DFT results

Compound  Space group  Functional  Remark  Result
Zn<sub>2</sub>RuMg<sub>8</sub>  #12  r2SCAN meta-GGA  -  elastic stiffness C11 80.4 GPa; elastic stiffness C12 15.6 GPa; elastic stiffness C13 29.0 GPa; elastic stiffness C22 96.1 GPa; elastic stiffness C23 34.7 GPa; elastic stiffness C33 102 GPa
Sm3NS3  Pnma  r2SCAN meta-GGA  -  elastic stiffness C44 45.0 GPa; elastic stiffness C55 38.1 GPa; elastic stiffness C66 27.2 GPa
C<sub>14</sub>H<sub>12</sub>ClN<sub>5</sub>  #2  r2SCAN+rVV10  -  elastic stiffness C24 -1.7 GPa; elastic stiffness C25 -0.5 GPa; elastic stiffness C26 -2.9 GPa; elastic stiffness C34 -5.8 GPa; elastic stiffness C35 6.6 GPa; elastic stiffness C36 -4.1 GPa
ScZn8  I4/mmm  r2SCAN meta-GGA  elastically unstable  elastic stiffness C11 96.2 GPa; elastic stiffness C12 101 GPa; elastic stiffness C13 68.9 GPa; elastic stiffness C33 133 GPa; elastic stiffness C44 48.7 GPa; elastic stiffness C66 33.6 GPa
MnSc<sub>2</sub>Si<sub>2</sub>  #12  r2SCAN meta-GGA  -  elastic stiffness C46 0.1 GPa
Ba<sub>3</sub>GeS<sub>5</sub>  #140  r2SCAN+rVV10  -  elastic stiffness C11 67.2 GPa; elastic stiffness C12 24.4 GPa; elastic stiffness C13 36.0 GPa; elastic stiffness C33 75.8 GPa; elastic stiffness C44 37.6 GPa; elastic stiffness C66 25.9 GPa
Zr4RhPd3  Pm  r2SCAN meta-GGA  -  elastic stiffness C46 1.1 GPa
Ga<sub>4</sub>Pt<sub>5</sub>La<sub>2</sub>  #69  r2SCAN meta-GGA  -  elastic stiffness C44 49.5 GPa; elastic stiffness C55 58.9 GPa; elastic stiffness C66 41.7 GPa
GaSc<sub>2</sub>  #194  r2SCAN meta-GGA  -  elastic stiffness C11 139 GPa; elastic stiffness C12 74.2 GPa; elastic stiffness C13 32.9 GPa; elastic stiffness C33 145 GPa; elastic stiffness C44 58.1 GPa
C22H15Cl2O6P  P1  r2SCAN+rVV10  -  elastic stiffness C44 6.9 GPa; elastic stiffness C55 5.0 GPa; elastic stiffness C66 4.5 GPa; elastic stiffness C14 -1.8 GPa; elastic stiffness C15 -0.3 GPa; elastic stiffness C16 -0.1 GPa
Mn3Rh4Al  Pmmm  r2SCAN meta-GGA  -  elastic stiffness C44 81.8 GPa; elastic stiffness C55 115 GPa; elastic stiffness C66 116 GPa
Ba8Si  I4/mmm  r2SCAN meta-GGA  -  elastic stiffness C11 8.6 GPa; elastic stiffness C12 6.8 GPa; elastic stiffness C13 7.8 GPa; elastic stiffness C33 24.5 GPa; elastic stiffness C44 9.3 GPa; elastic stiffness C66 3.8 GPa
Pd<sub>2</sub>Fe  #71  r2SCAN meta-GGA  -  elastic stiffness C11 223 GPa; elastic stiffness C12 177 GPa; elastic stiffness C13 120 GPa; elastic stiffness C22 213 GPa; elastic stiffness C23 184 GPa; elastic stiffness C33 224 GPa
Al<sub>2</sub>CoLa  #63  r2SCAN meta-GGA  -  elastic stiffness C11 173 GPa; elastic stiffness C12 59.6 GPa; elastic stiffness C13 70.3 GPa; elastic stiffness C22 72.5 GPa; elastic stiffness C23 47.9 GPa; elastic stiffness C33 128 GPa
C22H24N4NiO8  P-1  r2SCAN+rVV10  -  elastic stiffness C11 27.1 GPa; elastic stiffness C12 16.7 GPa; elastic stiffness C13 12.4 GPa; elastic stiffness C22 69.3 GPa; elastic stiffness C23 19.4 GPa; elastic stiffness C33 44.3 GPa
Al<sub>2</sub>Pt<sub>9</sub>Cr  #123  r2SCAN meta-GGA  -  elastic stiffness C11 335 GPa; elastic stiffness C12 200 GPa; elastic stiffness C13 194 GPa; elastic stiffness C33 343 GPa; elastic stiffness C44 109 GPa; elastic stiffness C66 115 GPa